Computed values

ordered Cd₀.₄Zn₀.₆O in I4̄m2 / LMBJ / calculated smallest direct gap 1.897 eV [experimental value: Cd0.4Zn0.6O (alloy, wurtzite, P63mc): optical gap = 2.95 eV (direct, electrodeposited polycrystalline film, optical transmission)]
TiPd5P in P4/mmm / r2SCAN / density of states within about 0.2 eV of the Fermi level 0.549 states/eV per atom
Hf₂NbPt in Fm3̄m / HSEsol / calculated band gap 0.00 eV
GaB₃N₃P in R3m / evGW@r2SCAN / calculated band gap 1.24 eV